When U2Ir2Tl in P4/mbm is calculated with PET-OMat-S (machine-learned potential), the K<sub>0</sub> is 137 GPa.

When a Ti substitutional on Hf (Ti<sub>Hf</sub>) in ScHfTe<sub>4</sub> in P2/m (1 in every 4 substituted) is calculated with r2SCAN+D3(BJ), the substitution energy E<sub>sub</sub> is 0.6 eV.

We ran BEEF-vdW on an Ag substitutional on Ir (Ag<sub>Ir</sub>) (13-fold site) in HfIr<sub>5</sub>Al<sub>4</sub> in P4/mmm (1 in every 20 substituted) and found that its DOS within ~0.4 eV of E<sub>F</sub> is 0.239 states/eV per atom.

We ran HSE on Al substituting for Ge (site 2 of 3) in Ge3Sb2SeTe5 in P1 (1 in 9) and found that its DOS within ~0.4 eV of E<sub>F</sub> is 0.230 states/eV per atom.

We ran r2SCAN+D3(BJ) on Zr<sub>3</sub>S<sub>2</sub>Se<sub>3</sub>Te in Cm and found that its V/N is 26 Å³ per atom.

We ran TPSS on the (10-10) surface of KBiS<sub>2</sub> in P-3m1 (d<sub>slab</sub> = 7.0 Å) and found that its conduction band minimum below the vacuum level is 3.4 eV.

We ran LDA on MnNiCu2 in I4/mmm and found that its DOS within ~0.2 eV of E<sub>F</sub> is 0.487 states/eV per atom, its Fermi velocity averaged over the Fermi surface is 4.573 10⁵ m/s, its spin polarization around the Fermi energy is -4.32 % and its maximum atom-resolved spin moment is 3.171 μB.

We ran r²SCAN on a W substitutional on Ta (W<sub>Ta</sub>) in TaNbCo<sub>3</sub>Cu in R3m (1 in every 4 substituted) and found that its a is 4.780 angstrom, its unit-cell parameter c is 11.43 angstrom, its ⟨d⟩ from the doped site to its 16 NNs is 2.793 angstrom and its lattice volume change on a per-atom basis is -0.545 %.

We ran r²SCAN on a sheet of W2SeTe3 in P2/m (2 layers) and found that its conduction band minimum below the vacuum level is 3.5 eV.

When Pb substituting for Mo in TiMo2AlC2 in P63/mmc (1 in 16) is calculated with LDA, the DOS within ~0.4 eV of E<sub>F</sub> is 0.470 states/eV per atom.

When a Si substitutional on Sb (Si<sub>Sb</sub>) in Rh<sub>4</sub>Zn<sub>3</sub>Sb in I4/mmm (1 in every 4 substituted) is calculated with MS1 (remark: doubtful: it includes the strain energy of another functional's geometry), the substitution energy E<sub>sub</sub> is -0.8 eV.

We ran GGA-PBEsol on Au<sub>6</sub>Ag<sub>15</sub>Zn<sub>11</sub>Ni in Cm and found that its DOS within ~0.4 eV of E<sub>F</sub> is 0.294 states/eV per atom.

We ran r²SCAN on the (110) surface of In<sub>2</sub>BiTe in Cmcm (d<sub>slab</sub> = 9.1 Å) (remark: doubtful) and found that its work function φ is 4.4 eV.

When K2Po in Fm-3m is calculated with r2SCAN+D4, the theoretical direct band gap is 2.067 eV.

We ran r²SCAN on Ba<sub>2</sub>Y<sub>2</sub>O<sub>5</sub> in C2/m and found that its a is 12.35 angstrom, its b lattice parameter is 4.302 angstrom, its unit-cell parameter c is 7.078 angstrom, its ρ is 5.655 g/cc, its average nearest-neighbor distance is 2.348 angstrom and its interaxial angle β in the conventional cell is 123.7 deg.

When a Ga substitutional on Al (Ga<sub>Al</sub>) (next to 8 Al, 2 Sc and 2 Ti) in ScTiAl<sub>6</sub> in P4/mmm (1 in every 24 substituted) is calculated with r2SCAN-L, the DOS within ~0.4 eV of E<sub>F</sub> is 0.415 states/eV per atom.

When Rb<sub>2</sub>LaInO<sub>4</sub> in P2/m is calculated with MACE-MPA-0 (machine-learned potential), the V/N is 18 Å³ per atom.

We ran r²SCAN on a Ni substitutional on Pt (Ni<sub>Pt</sub>) (3-fold site) in Pt<sub>2</sub>Pd<sub>4</sub>GeSi<sub>2</sub> in P1 (1 in every 6 substituted) and found that its substitution energy E<sub>sub</sub> is 0.6 eV.

When the (11-20) surface of HfTaSi<sub>2</sub>C<sub>4</sub> in P3m1 (d<sub>slab</sub> = 6.5 Å) is calculated with HSE, the theoretical direct band gap is 1.295 eV.

We ran LDA on a 2D sheet of SbAsO<sub>3</sub> and found that its conduction band minimum below the vacuum level is 2.1 eV.

When a neutral vacant P site (Va<sub>P</sub>) (4-fold site) in RbZn<sub>4</sub>P<sub>3</sub> in R-3m (pure-element reservoirs, 32-atom supercell) is calculated with GGA-PBEsol (remark: doubtful), the defect formation energy is 1.9 eV.

When Sc<sub>2</sub>Pd<sub>2</sub>Sn in P4/mbm is calculated with optPBE-vdW, the DOS within ~0.4 eV of E<sub>F</sub> is 0.603 states/eV per atom.

When neutral interstitial Mg (Mg<sub>i</sub>) in CaMg<sub>8</sub>Al<sub>4</sub> in C2/m (26-atom simulation cell) is calculated with HSE, the DOS within ~0.4 eV of E<sub>F</sub> is 0.336 states/eV per atom.

When NiSn<sub>2</sub> in Fm-3m is calculated with OFR2 (remark: doubtful), the DOS within ~0.4 eV of E<sub>F</sub> is 0.364 states/eV per atom.